| formula | space group | system | theory | remark | result |
|---|---|---|---|---|---|
| Ni$_{3}$Al | Pm-3m | one S atom captured by the Ni monovacancy, S next to 8 Ni and 4 Al, including the vacancy's formation, S taken from H2S with release of H2, removed Ni referred to the pure element | r²SCAN | not checked against measurements; run without spin, though r2SCAN would give the crystal moments | E$_{sol}$ (no ZPE) 0.55 eV; E$_{sol}$ (with ZPE) 0.44 eV |
| added lanthanum atom in amorphous SiOₓ at x = 1.75 | - | charge +1, Fermi level at mid-gap, mean over cells' lowest sites | r2SCAN+rVV10 on r2SCAN geometries | not checked against measurements; the glass is a bond-switching model | E$_{sol}$ (ref. bulk La) -1.09 eV; solution energy relative to an isolated La atom -5.31 eV |
| Ge atom dissolved interstitially in amorphous WSi$_{2}$ | - | relaxed from the largest voids, mean over sites | RPBE on r2SCAN geometries | not checked against measurements; a learned potential made the glass | E$_{sol}$ (ref. bulk Ge) 1.11 eV |
| TaSi2 | P6222 | Sc on Si's site | RPBE on r2SCAN geometries | not checked against measurements | dissolution energy of Sc with elemental bulk Sc and Si as reference states 1.32 eV |